Simulation summary

formula; symmetry; system; theory; remark; net μ_spin per cell [Bohr magnetons]
PtPd6Ag; P4/mmm; Ni substituting for Pt, 1 in 4; DFT-r2SCAN; doubtful; 9.986